First-principles data

DD-RSH-CAM run on BaCdSn2Se4 [C2/m] finished: calculated band gap = 1.58 eV
GGA-PBEsol run on AuGeTe4 [C2/m, no. 12], ε_biax = +2.4% in the (010) plane finished: cell volume per atom = 26.5 Å³/atom